Calculated properties

Within LAK on r²SCAN geometries, an O atom (bonded to 1 In and 2 Zn; 2.78 Å from the defect) at an O vacancy holding one H (charge -1; as H on metal; the missing O was bonded to 2 Ga and 1 Zn; nearest metals Ga at 1.5 Å, Ga at 1.7 Å, Zn at 2.1 Å, Zn at 3.2 Å and Zn at 3.4 Å) in amorphous indium gallium zinc oxide with an atomic ratio of In:Ga:Zn = 1:1:2 (remark: such values missed their lab check; a learned potential made the glass; metals trap two of the electrons, and in HSE06 such forms are almost never as stable as charge +1) is found to have a ¹⁷O quadrupolar coupling constant C_Q of 3.56 MHz.